Computed values

| formula | space group | functional | remark | formation energy referenced to the Immm phases of PtAg<sub>2</sub>H<sub>2</sub> and PtLi<sub>2</sub>H<sub>2</sub> [meV per atom] |
|---|---|---|---|---|
| monoclinic Pt<sub>2</sub>Li<sub>3</sub>AgH<sub>4</sub> | C2, #5 | PET-OMat-S (machine-learned potential) | doubtful: the cell and its end members may not have kept one structure | 1.243 |